DFT results

Ta2NbW6Al3 (space group Immm)
functional: HISS
remark: doubtful: it relaxed to a cell whose proportions differ from the given one's by over 8%
calculated electronic band gap: 0.0 eV

GaAlBAs3 (space group Imm2)
functional: r2SCAN+D3(BJ)
atomic volume: 19 A^3/atom

KNaPdSe2 (space group Cmc21)
functional: DFT-PBEsol
unit-cell parameter a: 3.752 Å
unit-cell parameter b: 11.38 Å
cell parameter along the c axis: 11.51 Å
density: 4.411 g cm⁻³
average distance from each atom to its closest neighbor: 2.719 Å
shortest interatomic distance d_min: 2.467 Å

Zr3Pd2Pt2As4 (space group Fmm2)
functional: PET-MAD-S 1.6 (machine-learned potential)
formation energy: -0.9 eV per atom

AgCuF6 (space group R-3)
functional: DFT-HSE06
net magnetization: 0.0 μB/atom

MgSc6Cu5 (space group Cmmm), neutral Sc-on-Cu antisite (site 3 of 3), 36-atom cell
functional: DFT-r2SCAN
electronic DOS in a window of about ±0.4 eV centered on the Fermi energy: 0.824 states/eV per atom

ScNbPd6 (space group P4/mmm)
functional: DFT-r2SCAN
unit-cell parameter a: 3.947 Å
cell parameter along the c axis: 7.931 Å

Ag6Cu (space group R-3), (11-20) surface, 7.5 Å film
functional: DFT-r2SCAN
average distance from each atom to its closest neighbor: 2.734 Å
film thickness t from the outermost nuclear positions: 6.672 Å
shortest interatomic distance d_min: 2.705 Å

InGa3AlP5 (space group Cm)
functional: DFT-HSE06
formation energy: -0.5 eV per atom

Zn5TeS2Se2 (space group P1)
functional: DFT-HSE06
remark: doubtful: it includes the strain energy of another functional's geometry
Zn5S3Se2–Zn5Te3Se2 mixing energy (C2 endmembers as reference): 14.95 meV/atom

GaAlNSb (space group Cc)
functional: LDA (VWN)
remark: doubtful
orientationally averaged effective hole mass (harmonic average): 1.533 m₀

SnS2, Sb substituting for S in a sheet, 1 in 24
functional: DFT-PBEsol
energy of substitution: 2.3 eV